{"compound": "amorphous Ti0.8Hf0.2O1.22N0.52 on GaN", "method": "DFT (r2SCAN)", "remark": "a learned potential made the glass", "gate insulator density ρ_ins [g/cm³]": 4.913, "ion-clamped dielectric constant of the insulator": 6.006}
{"compound": "Hf3O8Zr", "space_group": "P-1", "system": "Mn replacing Hf (Mn(Hf)), site 2i at 0.22 0.21 0.98, in the growth that favours it most", "method": "r²SCAN with HSE06 band edges", "remark": "further charges may be stable", "E_form at the VBM (q = +3) [eV]": 0.41, "E_form at the VBM (q = +1) [eV]": 0.54, "E_form at the VBM (q = 0) [eV]": 1.21, "E_form at the VBM (q = -1) [eV]": 3.65, "E_form at the VBM (q = -2) [eV]": 6.75}
{"compound": "IrO16Ru7", "space_group": "Immm", "system": "recoil-free γ-ray resonance absorption by iridium-193", "method": "DFT (r2SCAN)", "ΔEQ(Ir) [mm/s]": -3.48, "main component Vzz of the EFG tensor at Ir [×10²¹ V/m²]": -20.2, "iridium electric field gradient (EFG) asymmetry parameter": 0.86}
{"compound": "VTe2", "space_group": "C2/m", "method": "r²SCAN + spin-orbit coupling", "orbital magnetic moment of tellurium with spins along the b axis [μB]": 0.011, "orbital moment of V for a-axis magnetisation [μB]": -0.006, "orbital moment of Te for a-axis magnetisation [μB]": 0.011}